Calculations on tetragonal Ba4BiOSb (space group I4mm) with r2SCAN+rVV10 yield a bulk over shear modulus of 1.72, a longitudinal sound speed of 3.28 km/s, a transverse sound speed of 1.88 km/s, a mean sound speed of 2.09 km/s, a Debye temperature of 187 K and a minimum lattice thermal conductivity of 0.36 W/(m K).